We ran r²SCAN+rVV10 on W3Te4Se2 (space group P3m1, No. 156) and found that its average electron effective mass is 0.46 m₀.
We ran DFT (r2SCAN) on AcMg2TaN4 (space group Pmn21) and found that its average electron effective mass is 0.48 m₀.